Computed values

Task: estimate the PBEsol, from the optical spectrum result for Rb3Cu5Se5 (C2221) (wavelength: 2480, thickness: 10).
Answer: plasma energy of the free electrons 2.77 eV

Q: What does r2SCAN, from the optical spectrum give for tetragonal Na5As3 (P4/mmm)?
A: The plasma energy of the free electrons is 5.57 eV.

Q: What does r2SCAN+rVV10, from the optical spectrum give for rhombohedral LiSc2HfO2N2 (R-3m)?
A: The plasma energy of the free electrons is 3.93 eV.

Q: What does r2SCAN, from the optical spectrum give for orthorhombic Sc3Ga5 (Pnma)?
A: The plasma energy of the free electrons is 2.74 eV.

Task: estimate the r2SCAN, from the optical spectrum result for cubic MgGa5O8 (P4332).
Answer: plasma energy of the free electrons 2.91 eV

Q: What does r2SCAN, from the optical spectrum give for monoclinic Mg13Ti5O12N6 (C2/m)?
A: The plasma energy of the free electrons is 2.56 eV.

Task: estimate the r2SCAN+rVV10, from the optical spectrum result for LiMg4Pd4GeSb3 (R3m).
Answer: plasma energy of the free electrons 4.89 eV

Q: What does r2SCAN, from the optical spectrum give for Hg2TeF5 (Cm) (wavelength: 633, thickness: 10)?
A: The plasma energy of the free electrons is 1.94 eV.

Task: estimate the PBEsol, from the optical spectrum result for hexagonal ScZrN2 (P63/mmc) (wavelength: 633, thickness: 10).
Answer: plasma energy of the free electrons 4.24 eV

Task: estimate the r2SCAN, from the optical spectrum result for rhombohedral NaWN2 (R-3m).
Answer: plasma energy of the free electrons 4.91 eV

Q: What does r2SCAN+rVV10, from the optical spectrum give for trigonal LiPtTe2 (P-3m1)?
A: The plasma energy of the free electrons is 4.75 eV.

Q: What does r2SCAN, from the optical spectrum give for rhombohedral CaLaO2 (R-3m)?
A: The plasma energy of the free electrons is 4.26 eV.

Task: estimate the r2SCAN, from the optical spectrum result for hexagonal GaAl5 (P63/mmc).
Answer: plasma energy of the free electrons 10.23 eV

Task: estimate the r2SCAN, from the optical spectrum result for tetragonal TaNb2N4 (P4/mmm).
Answer: plasma energy of the free electrons 7.28 eV

Task: estimate the r2SCAN, from the optical spectrum result for triclinic Ca6Ta7N14 (P-1).
Answer: plasma energy of the free electrons 2.94 eV

Task: estimate the r2SCAN, from the optical spectrum result for tetragonal Ag2ZnIn7 (I4/mmm).
Answer: plasma energy of the free electrons 5.34 eV